Na3Ag3Zn2NiO6 (P31m) by HSE06 => magnetic moment per atom 0.19 Bohr magnetons per atom
monoclinic Ni5Co (P2/m, no. 10) by PBEsol+DMFT => largest long-lived d-shell local moment in the paramagnetic state 1.172 Bohr magnetons, largest unscreened (instantaneous) d-shell local moment 1.720 Bohr magnetons, mass enhancement factor 2.404
rhombohedral cesium hexafluorobromate (CsBrF6) (R-3m, no. 166) by PBEsol => calculated bandgap energy 3.86 eV
tetragonal Pd2TiZrSi2 (P-4m2, no. 115) by N12 (remark: doubtful) => static relative permittivity 24.5
tetragonal GeTiO3 (P4mm, no. 99), at 16 gigapascals by r2SCAN => mh* (harmonic average over directions) 0.536 m_0
tetragonal AlAg6Mg (P4/mmm, no. 123) by SevenNet-l3i5 (machine-learned potential) (remark: without LO-TO splitting) => top zone-centre optical mode 216 cm⁻¹
LuAgO2 (P63/mmc) by MACE-MPA-0 (machine-learned potential) => elastic modulus C44 14.22 GPa, polycrystalline Poisson's ratio ν (Hill average) 0.347
rhombohedral AlVSc2O6 (R3, no. 146) by PBEsol => V/N 10.2 Å³ per atom
orthorhombic VTaNb2Ge2 (Immm, no. 71) by SG4 => V/N 15.9 Å³ per atom
hexagonal Zn5Gd (P6/mmm, no. 191) by PBEsol+SOC => electronic density of states near the Fermi level (within about 0.2 eV) 0.452 states/eV per atom, largest local spin magnetic moment μ_spin 6.749 Bohr magnetons, highest atom-resolved orbital moment mL in absolute value 0.107 Bohr magnetons
trigonal Ba3As2S8 (P-3m1, no. 164), +1.5% biaxial (0001) strain at constant perpendicular cell length by r2SCAN => median photon energy hν for optical transitions 6.506 eV, energy difference ΔE with respect to the unstrained lattice 2.658 meV per atom, average in-plane normal stress (+ tensile, − compressive) 1.116 GPa
rhombohedral BiLaZn2O6 (R-3, no. 148), [11-20]–[1-100] shear strain: +1.8% by PBEsol => calculated bandgap energy 1.64 eV
orthorhombic Zn4SSe3 (Pmn21, no. 31) by DD-RSH-CAM => calculated bandgap energy 3.12 eV
trigonal Al3SbAs2 (P-3m1, no. 164) by HSEsol => calculated bandgap energy 0.00 eV
orthorhombic PdFe7 (Pmmm, no. 47) by PBEsol => MAE per unit volume (positive for easy-axis anisotropy) 0.085 MJ/m³, local orbital moment on the most magnetic species 0.051 Bohr magnetons, polycrystalline Poisson's ratio ν (Hill average) 0.319, isotropic aggregate VP 5.661 km/s, polycrystalline shear wave velocity 2.920 km/s, elastic Debye temperature θD 428.7 K
monoclinic AlGa6N2As5 (Cm, no. 8), -3.6% uniaxial strain parallel to [010] by r2SCAN => energy difference ΔE with respect to the unstrained lattice 11.43 meV per atom, uniaxial tensile stress (negative in compression) -5.510 GPa
LaRhSi2 (Cmcm), -1% uniaxial strain along [010] by r2SCAN => V/N 19.3 Å³ per atom
rhombohedral GaAlLa2O6 (R-3, no. 148) by r2SCAN => V/N 11.3 Å³ per atom
triclinic C6H12N2O8 (P-1, no. 2) by vdW-DF-cx => calculated bandgap energy 3.59 eV
monoclinic Al4ScYN6 (Pm, no. 6) by PBEsol => V/N 9.9 Å³ per atom
tetragonal PbGe3 (I-42d, no. 122) by PET-OMat-S (machine-learned potential) => ΔEf 0.15 eV/atom
LiAgCrO4 (I-4), +3.6% uniaxial strain along [001] by SG4 => median photon energy hν for optical transitions 4.292 eV, energy difference ΔE with respect to the unstrained lattice 1.384 meV per atom, uniaxial tensile stress (negative in compression) 0.901 GPa
orthorhombic Bi4AuPd5 (Immm, no. 71), at 4 gigapascals by r2SCAN => electronic density of states near the Fermi level (within about 0.2 eV) 0.422 states/eV per atom
cubic antiperovskite Ca3GeO (Pm-3m), +2% biaxial strain in the (001) plane by PBEsol => energy difference ΔE with respect to the unstrained lattice 6.737 meV per atom, average in-plane normal stress (+ tensile, − compressive) 2.685 GPa
monoclinic NiAu3Mo (C2/c, no. 15) by vdW-DF-cx => electronic density of states near the Fermi level (within about 0.2 eV) 0.873 states/eV per atom
hexagonal RhScGe (P-62m, no. 189) by HISS => electronic density of states near the Fermi level (within about 0.2 eV) 0.218 states/eV per atom
AgAuCu3In (P-3m1), P-3m1 order with 0% unlike pairs by r2SCAN => V/N 15.0 Å³ per atom
tetragonal Co2Y2LaB2O3 (I4/mmm, no. 139), biaxially strained by +0.5% in the (001) plane by PBEsol => V/N 12.3 Å³ per atom
Y6As2Sb3Bi (C2/m) by HSE06 => electronic density of states near the Fermi level (within about 0.4 eV) 0.092 states/eV per atom
orthorhombic Al2MnGe (Cmcm, no. 63) by optB86b-vdW => electronic density of states near the Fermi level (within about 0.2 eV) 0.470 states/eV per atom, spin polarization around the Fermi energy -42.83 %, largest local spin magnetic moment μ_spin 0.431 Bohr magnetons
cubic barium titanate, biaxially strained by -1.6% in the (001) plane by LDA (remark: doubtful) => mh* (harmonic average over directions) 1.124 m_0
LiBi2NbO6 (R3), R3 order with 71% unlike pairs by PBEsol (remark: doubtful: a label or description may not fit the structure that was computed) => lattice parameter a 5.665 angstrom, c-axis lattice parameter 14.19 angstrom, crystallographic density Dx 7.757 g cm⁻³, avg. NN distance rNN 2.055 angstrom